r2SCAN+rVV10 predicts that monoclinic Ba3Zn2As4 (C2/m) has a modulus of elasticity in shear of 28.9 GPa, a Young's modulus E of 71.9 GPa, a Poisson's ratio of 0.24, a D_calc of 5.62 g/cc, a hydrostatic bulk modulus of 46.6 GPa and an A^U of 0.36. r2SCAN+rVV10 gives AuGe3Te4 (Amm2) an imaginary part of the interband dielectric function at 0.5 eV of 38, an imaginary part of the interband dielectric function at 0.75 eV of 82, an imaginary part of the interband dielectric function at 1 eV of 98, an imaginary part of the interband dielectric function at 1.25 eV of 68, an imaginary part of the interband dielectric function at 1.5 eV of 54 and an imaginary part of the interband dielectric function at 2 eV of 35. r2SCAN+U predicts that monoclinic RbCeSn2Cl8 (C2/m) has a DOS effective mass md* of the conduction band of 19 m_e, a NC (300 K) of 2e+21 cm^-3, an energy of the next same-spin conduction band above the lowest conduction band of 0.00 eV, a separation between the spin-up and spin-down conduction band minima of 0.78 eV, a hole DOS effective mass of 20 m_e and a NV (300 K) of 2.3e+21 cm^-3. DFT-r2SCAN gives tetragonal ZrZnSb2 (P4/mmm) an EFG Vzz (Zr) of -0.55 ×10²¹ V/m², an asymmetry parameter of the electric field gradient at Zr of 0.00, a Zr quadrupolar coupling constant CQ (absolute value) of 2.33 MHz, a highest NQR transition frequency for Zr of 0.699 MHz, an EFG Vzz (Zn) of -6.53 ×10²¹ V/m² and an asymmetry parameter of the electric field gradient at Zn of 0.00. DFT-r2SCAN gives tetragonal LaFeAl5 (P4/mmm) a resistivity × MFP, worst axis of 34.7 ×10⁻¹⁶ Ω m². r2SCAN+U gives double perovskite Ba2CoReO6 a DOS effective mass md* of the conduction band of 5.8 m_e, a NC (300 K) of 3.5e+20 cm^-3, an energy of the next same-spin conduction band above the lowest conduction band of 0.05 eV, a separation between the spin-up and spin-down conduction band minima of 0.26 eV, an effective hole mass of 1.4 m_e and a hole DOS effective mass of 7.5 m_e. DFT-r2SCAN predicts that Cs4KMg3F12 (Im-3m) has an unscreened Drude plasma frequency ħω_p of 0.61 eV, a lowest plasmon energy of 0.78 eV, a spectral width of the transmission window above the plasmon of 9.20 eV, a fraction of incident sunlight absorbed by an opaque specimen of 94 %, a luminous transmittance of a 10 nm thick film of 99 % and an interband ε2 averaged over 800–2500 nm of 0.47. DFT-r2SCAN gives cubic Nb6MnIn (Pm-3) a number of 4d electrons per niobium atom in filled states of 4.3, a barycentre of the filled part of the Nb 4d band referenced to the Fermi energy of -1.94 eV, a number of 3d electrons per manganese atom in filled states of 5.5, a barycentre of the filled part of the Mn 3d band referenced to the Fermi energy of -2.80 eV, a number of 5s electrons per indium atom in filled states of 1.0 and a barycentre of the filled part of the In 5s band referenced to the Fermi energy of -6.75 eV. DFT-r2SCAN gives monoclinic La2PdZn2 (C2/m) a modulus of elasticity in shear of 15.4 GPa, a Young's modulus E of 42.7 GPa, a Poisson's ratio of 0.38, a D_calc of 7.19 g/cc, a hydrostatic bulk modulus of 61.1 GPa and an A^U of 0.86. r2SCAN+U+rVV10 gives triclinic Rb2CoMnBr6 (P-1) a NV (300 K) of 1e+20 cm^-3, an energy separation to the next valence band of the same spin of 0.01 eV and an E_VBM − E_VBM(opposite spin) of 0.08 eV. DFT-r2SCAN gives monoclinic BaMoN3 (C2/m) a bulk modulus B0 of 109 GPa. DFT-r2SCAN predicts that monoclinic Ba3Zn3Al (C2/m) has an EFG Vzz (Al) of 0.44 ×10²¹ V/m², an asymmetry parameter of the electric field gradient at Al of 0.96, an Al quadrupolar coupling constant CQ (absolute value) of 1.56 MHz and a highest NQR transition frequency for Al of 0.415 MHz. DFT-r2SCAN predicts that orthorhombic MgAg7Ga2Sn2 (Cmmm) has a resistivity × MFP, worst axis of 12.6 ×10⁻¹⁶ Ω m². DFT-r2SCAN predicts that rhombohedral LaSc2Pt4Al (R-3m) has an interband ε2 averaged over 800–2500 nm of 43. DFT-r2SCAN predicts that orthorhombic CsPdPu2S4 (Cmcm) has a mean Bader charge on cesium atoms of 0.79 e, a mean Bader charge on palladium atoms of 0.07 e, a mean Bader charge on plutonium atoms of 1.81 e and a mean Bader charge on sulfur atoms of -1.12 e. DFT-HSE06 gives InTi5Se2S6 (C2/m) a calculated Eg of 0.50 eV. DFT-r2SCAN predicts that tetragonal UZrRh6 (P4/mmm) has a L* value of 75, a redness (a*) of 7, a b* of -6 and a colour coordinate C* (CIELAB) of 9. DFT-r2SCAN gives orthorhombic Pd6Au5Ge (Immm) a number of 4p electrons per germanium atom in filled states of 2.6 and a barycentre of the filled part of the Ge 4p band referenced to the Fermi energy of -4.48 eV. DFT-r2SCAN predicts that rhombohedral Hf2SnB (R-3m) has a reflectance at a wavelength of 450 nm of 52 %, a reflectance at a wavelength of 550 nm of 51 %, a reflectance at a wavelength of 633 nm of 53 % and a reflectance at a wavelength of 650 nm of 53 %. r2SCAN+rVV10 gives monoclinic La4PdSe2S (P2/m) a resistivity × MFP, worst axis of 35.5 ×10⁻¹⁶ Ω m². DFT-r2SCAN gives monoclinic Sc3ZrO6 (P21/m) a real permittivity ε′ at 633 nm of 2.6 and an optical dielectric constant (imaginary part, 633 nm) of 4.2. r2SCAN+rVV10 shifted to the HSE06 gap predicts that tetragonal Rb3Mg2Cl7 (I4/mmm) has an E_onset (direct absorption, α = 1/μm) of 6.49 eV, a calculated absorption edge offset above Eg of 0.33 eV, an E_onset (direct absorption, α = 10/μm) of 7.25 eV, a linear absorption coefficient (direct transitions, 589 nm) of 0.00 per μm and a photovoltaic efficiency limit of a 0.5 μm film from direct optical transitions of 0.0 %. DFT-HSE06 gives monoclinic Li2Bi(CO3)(PO4) (P21) a calculated smallest valence-to-conduction band separation at the same k-point of 5.38 eV, a calculated band gap in the presence of spin-orbit coupling of 4.31 eV and a calculated smallest direct gap including spin–orbit coupling (SOC) of 4.36 eV. r2SCAN+rVV10 predicts that orthorhombic InOAt (Pmmn) has a hole effective mass along b of 0.27 m_e, an effective mass of holes in the a direction of 1.9 m_e and a hole effective mass along c of 47 m_e. DFT-r2SCAN predicts that orthorhombic CsBa2NpO5 (Immm) has a DOS effective mass md* of the conduction band of 22 m_e, a NC (300 K) of 2.6e+21 cm^-3, an energy of the next same-spin conduction band above the lowest conduction band of 0.00 eV, an effective hole mass of 45 m_e, a hole DOS effective mass of 12 m_e and a NV (300 K) of 1e+21 cm^-3. DFT-HSE06 gives RbEu2Cl6 (P-31m) a calculated Eg of 0.00 eV. DFT-r2SCAN predicts that tetragonal YNiIn5 (P4/mmm) has an EFG Vzz (Y) of 0.23 ×10²¹ V/m², an asymmetry parameter of the electric field gradient at Y of 0.00, an EFG Vzz (Ni) of -0.50 ×10²¹ V/m², an asymmetry parameter of the electric field gradient at Ni of 0.00, a Ni quadrupolar coupling constant CQ (absolute value) of 1.97 MHz and a highest NQR transition frequency for Ni of 0.986 MHz. DFT-r2SCAN predicts that tetragonal Ti4Nb3Al (P4/mmm) has a real permittivity ε′ at 633 nm of -9.2 and an optical dielectric constant (imaginary part, 633 nm) of 22. DFT-r2SCAN gives cubic SnV4Se8 (F-43m) a magnetic moment per atom of 0.60 μB/atom. DFT-r2SCAN predicts that orthorhombic Y3Co3Al (Cmcm) has an Y-4d N(EF) per eV per Y atom of 0.46, a Co-3d N(EF) per eV per Co atom of 0.41 and an Al-3p N(EF) per eV per Al atom of 0.52. r2SCAN+rVV10 gives MgGeF6·6H2O (P21/c) a mean atoms-in-molecules (AIM) basin volume for Mg of 4.5 Å³, a mean atoms-in-molecules (AIM) basin volume for Ge of 5.4 Å³, a mean atoms-in-molecules (AIM) basin volume for O of 18.9 Å³, a mean atoms-in-molecules (AIM) basin volume for H of 1.8 Å³ and a mean atoms-in-molecules (AIM) basin volume for F of 15.3 Å³. DFT-r2SCAN predicts that Hf2ZrNbO (P4/mmm) has an unscreened Drude plasma frequency ħω_p of 4.62 eV, a minimum unscreened plasma energy over polarizations of 4.53 eV, a lowest plasmon energy of 9.43 eV, a localized surface plasmon resonance quality factor −ε1/ε2 at 633 nm of 0.13, a fraction of incident sunlight absorbed by an opaque specimen of 39 % and a luminous transmittance of a 10 nm thick film of 23 %.